Simulation summary

Formula & Functional & Result \\
\hline
α-Al(111) grown on cubic Nb3Pt(110), coincidence cell 4 & r²SCAN+rVV10 & work per unit area to separate the interface into two free surfaces 3.89 J m⁻²; shortest nearest-neighbour distance across the interface 2.38 angstrom; V_CPD -0.759 eV \\
I4mm Pb2ZrTiO6(110) [perovskite (100)] on Fd-3m Ge(110), fit 3 & r²SCAN+rVV10 with HSE06 band edges & valence band offset ΔE_v (positive if lower in Ge) -3.16 eV \\